Task: estimate the r2SCAN+U result for CrTi₂O₆ in P1̄, No. 2.
Answer: rigidity modulus 70 GPa and tensile modulus 185 GPa

Q: What does DFT-r2SCAN give for Ba₃Zn₂Ga in C2/c, No. 15?
A: The rigidity modulus is 12 GPa and the tensile modulus is 32 GPa.

Q: What does DFT-r2SCAN give for Mg₃Hf₂In₃ in P4/mmm, No. 123?
A: The rigidity modulus is 25 GPa and the tensile modulus is 66 GPa.

Q: What does DFT-r2SCAN give for ScRh4Si2 in Pnma?
A: The rigidity modulus is 79 GPa and the tensile modulus is 212 GPa.